Within rev-vdW-DF2, CH3_ads on iridium (100) is found to have a closest C(ads)–Ir(surf) contact of 2.10 angstrom, a closest H(ads)–Ir(surf) contact of 1.84 angstrom and a longest C–H bond in the adsorbed species of 1.20 angstrom.